{"formula": "Li2GeSiS4", "sg": "Pmn2_1, No. 31", "xc": "DFT (r2SCAN)", "hole mass (along a) [m_e]": 0.17, "hole mass (along b) [m_e]": 1.4, "hole mass (along c) [m_e]": 12}
{"formula": "Ba5SiBi2", "sg": "Pnma, No. 62", "xc": "r2SCAN+rVV10", "hole mass (along b) [m_e]": 0.88, "hole mass (along a) [m_e]": 1.0, "hole mass (along c) [m_e]": 2.8}
{"formula": "C16H12FIO2S", "sg": "P-1, No. 2", "xc": "r2SCAN+rVV10", "hole mass (at 15° from a) [m_e]": 1.7, "hole mass (at 20° from [10−1]) [m_e]": 2.8}
{"formula": "Y6MgSn2S14", "sg": "P3, No. 143", "xc": "DFT (r2SCAN)", "hole mass (in the ab plane) [m_e]": 1.4, "hole mass (along c) [m_e]": 6.5}